fluorinated monoclinic HfO2(001), with 7.6 bridging F per nm², then modified (added HF: 0.9 per nm²), recoil ejection of OH from the surface, 1.06 nm² cell, 0 K, one simulation of a 7.634 eV kick along the outward normal to the whole OH unit, which is anchored by 2 O-Hf bonds and whose O sits 0.96 Å below the top atom
functional: r²SCAN molecular dynamics
Δz of OH at 5.96 fs: 0.54 angstrom
Δz of OH at 12.97 fs: 1.06 angstrom
Δz of OH at 21.56 fs: 1.55 angstrom
Δz of OH at 33.56 fs: 2.06 angstrom
Δz of OH at 46.82 fs: 2.52 angstrom
Δz of OH at 63.74 fs: 3.01 angstrom

HfN (space group Fm-3m, No. 225), P diffusing interstitially, host N pushed off its site and replaced by P in the relaxed initial state
functional: r²SCAN+rVV10 on rescaled r²SCAN geometries
remark: not checked against measurements; the small cell strains the interstitial, raising its energy; the small cell strains the saddle, raising its energy
3D migration energy barrier E_m without zero-point correction: 3.24 eV
energy barrier to diffusion in 3D with zero-point vibrational energy from r2SCAN: 3.21 eV

OH on Mo(110) with 10.7 preadsorbed CO per nm², surface cell area 1.12 nm²
functional: r²SCAN+rVV10//rev-vdW-DF2
remark: the same calculation in rev-vdW-DF2 missed its lab check on clean surfaces
E_form using H2O gas and H2 gas as references: -1.08 eV
adsorption energy difference from the bare surface (positive if weaker): 0.48 eV

the reaction dmap* → CH3N(CH3)CH2C(CH3)O* + H* on Al/Cu-terminated θ-CuAl2(101), dmap: 1-dimethylamino-2-propoxide
functional: rev-vdW-DF2
remark: not checked against measurements
ΔE_rxn (species adsorbed separately): 0.70 eV

slab of Si0.5Ge0.5(100)-(2×1) with one H at each end of every surface dimer, recoil ejection of H from the surface, 1.22 nm² cell at 0 K, topmost H with 1 H-Ge bond to the surface, kick at 25° from the outward normal and a random open azimuth
functional: PBEsol on r²SCAN geometries
remark: not checked against measurements
ΔE for removal of neutral H to infinity (all atoms frozen): 3.16 eV

amorphous hydrogenated silicon-rich nitride (SiN:H) with 13 atomic percent hydrogen (simulation cell Si52N56H16), one He atom, at the minimum-energy site of one simulation cell, centre 2.48 Å from the closest atom of the guest-free glass, closest contact He···H = 2.51 Å
functional: r²SCAN on r²SCAN+rVV10 geometries
remark: not checked against measurements; the glass is a bond-switching model
solution energy (relative to the free gas, negative if bound): 0.02 eV

amorphous gallium zinc oxide with an atomic Ga:Zn ratio of 1:2, O atom (bonded to 1 Ga and 2 Zn; 3.84 Å from the defect) at interstitial H (charge -1; as H on metal; nearest metals Ga at 1.6 Å, Zn at 2.9 Å, Zn at 3.1 Å, Ga at 3.2 Å and Zn at 3.4 Å)
functional: HSE06 on r²SCAN geometries
remark: such values missed their lab check; a learned potential made the glass; usually not the lowest form at this charge
¹⁷O quadrupole coupling constant (C_Q): 4.47 MHz

outward diffusion of hydrogen at the Ni-terminated δ-Ni2Si(100) surface, axes b < a < c, the most weakly bound atom of an adsorbed layer of 9.6 H atoms/nm² (5 per cell), with the others left on the surface, from its most stable site up to 2.15 Å deep to that on the surface, no tunneling
functional: r²SCAN+rVV10 + harmonic transition-state theory on rescaled rev-vdW-DF2 geometries and vibrations
remark: not checked against measurements
rate constant at 200 °C expressed as log₁₀(k/s⁻¹): 8.2
rate constant at 300 °C expressed as log₁₀(k/s⁻¹): 9.0
rate constant at 400 °C expressed as log₁₀(k/s⁻¹): 9.6

amorphous 2:3:1 indium-gallium-zinc oxide, Zn atom (bonded to 4 O; 2.80 Å from the defect) at an O vacancy holding two H (charge +2; as one H on metal and a hydroxyl; the missing O was bonded to 1 In, 2 Ga and 1 Zn; nearest metals Ga at 1.8 Å, Ga at 2.3 Å, In at 2.4 Å, Zn at 2.8 Å and Ga at 3.4 Å)
functional: HSE06 on r²SCAN geometries
remark: such values missed their lab check; a learned potential made the glass
⁶⁷Zn C_Q: 37.7 MHz

α-cristobalite SiO2(101) surface with 4.9 single silanol groups/nm², reaction B-O-H* + ZrCl4 → B-O-ZrCl3* + HCl (next cycle's ligand exchange; following O-H* + BCl3 → O-BCl2* + HCl and then O-BCl2* + H2O → O-BCl(OH)* + HCl and then O-BCl(OH)* + H2O → O-B(OH)2* + HCl; the grafted B is bonded to one O of the surface), 1.63 nm² supercell
functional: RPBE//r²SCAN+rVV10
remark: r2SCAN+rVV10 missed its lab check on barriers
E_a (from the adsorbed state): 0.67 eV
transition-state energy relative to the separated reactants: 0.82 eV
activation barrier for the reverse reaction, starting from the adsorbed products: 0.34 eV
overall energy barrier including desorption (largest rise from any state to a subsequent one): 0.82 eV

interstitial Cl in amorphous In-Ga-Zn oxide (In:Ga:Zn = 4:1:1)
functional: HISS
remark: a learned potential made the glass; not checked against measurements; a lower hop is often missed; one hop doesn't show how mobile it is
SD of the lowest hop barrier over sites, Cl hopping at charge -1: 0.59 eV

rutile GeO2, Ga-on-Ge substitution next to a Si-on-Ge substitution, charge 0, spin 1/2, about Cs symmetry, nucleus: O with 1 Si at 1.83 Å and 2 Ge at 1.92 Å, 2.51 Å from the atom with the most spin, mean of 2 alike
functional: HSE06 hybrid DFT
local p-channel spin population (PAW-sphere projection): 0.052 electrons

Nb (space group Im-3m, No. 229), Cd in solid solution
functional: r2SCAN meta-GGA
remark: this method missed its lab check on differences between solutes
activation energy for vacancy-mediated diffusion at equilibrium, referenced to the most stable site: 3.27 eV

H-covered Si(111) with one adatom bound to each topmost Si, etch step (*Si)3SiH + Br(g) → (*Si)3Si• + HBr(g) (Br• taking H), 1.15 nm² surface cell
functional: HSE06-D3(BJ)//r²SCAN+rVV10 with a CCSD(T) cluster correction
remark: this method missed its lab check on barriers; a barrierless path may exist; semilocal DFT tends to lower or remove radicals' barriers; the saddle may be that of another motion; without the halogen atom's spin-orbit coupling
transition-state energy relative to the separated reactants: -0.50 eV

hydroxylated α-Al2O3(0001) surface with 15.3 bridging OH groups per nm², surface Al atom (bonded to 5 O; 1.4 Å below the adsorbate-free surface's top heavy atom) beside intact adsorbed WOCl4, at a coverage of 0.73/nm²
functional: r²SCAN on r²SCAN+rVV10 geometries
remark: a bond of the surface opens
ground-state q_Bader(Al): 2.50 e
Q_Bader of Al (final state, incl. core-hole charge): 2.96 e

cubic O3Y2 (space group Ia-3, No. 206), Hf-on-Y substitution next to H at an interstitial site, charge +1, spin 1/2, on the Y site with 6 O at a mean 2.28 Å, about C1 symmetry, nucleus: O with 4 Y at 2.24 to 2.33 Å and 1 H at 2.52 Å, 2.52 Å from the atom with the most spin
functional: r²SCAN on HSE06 geometries
remark: this charge is never the stable one; in a test radical the isotropic part was over 25% off the all-electron value
Fermi contact hyperfine coupling a_iso of ¹⁷O: -15.3 MHz
A_dip(¹⁷O) (A∥ = A_iso + 2A_dip): -9.36 MHz